Simulation summary

Q: What does r2SCAN+rVV10 give for a freestanding ZrO2 membrane with (112) faces and 8 cation layers, derived from the tetragonal P42/nmc polymorph (2 adsorbed H2O per face per 37 Å² surface unit cell, indices based on a 3.6 × 3.6 × 5.2 Å unit cell) (remark: not checked against measurements; the bare film is only metastable; it may have no barrier to the lower form; sensitive to the arrangement of H; only metastable)?
A: The ΔIP vs. bare film (bulk VBM reference, mean of both surfaces) is -0.11 eV.

Task: estimate the r2SCAN+rVV10 result for a substrate-free Hf0.5Zr0.5O2 film 6 cation layers thick, cut parallel to the (100) plane of the antipolar Pbca crystal (indices in the a, b, c = 10.0, 5.2, 5.1 Å setting, Hf/Zr alternating plane by plane, after adsorption of 2 HCl per side per 27 Å² cell) (remark: not checked against measurements; the bare film is only metastable; sensitive to the arrangement of H).
Answer: ΔIP vs. bare film (bulk VBM reference, mean of both surfaces) 1.02 eV